First-principles data

compound  symmetry  theory  remark  result
CuPt-ordered Ga$_{0.5}$Al$_{0.5}$As  R3m, No. 160  hybrid DFT (HSE06)  -  calculated band gap 1.7 eV
FeCo2B  Pnma  DFT (r2SCAN)  -  log moment slope with log volume 0.71; hydrostatic bulk modulus 233 GPa
PtTm$_3$  Pnma, No. 62  DFT (r2SCAN)  4f moments left out  log moment slope with log volume 1.61; hydrostatic bulk modulus 62.4 GPa
AlAgTeSe  Cc, No. 9  r2SCAN+rVV10  -  calculated least direct gap 1.67 eV; calculated band gap with spin-orbit coupling 1.59 eV